Computed values

CsCl-type YbZn by DFT-r2SCAN -> electrical resistivity at 300 K 12 uOhm cm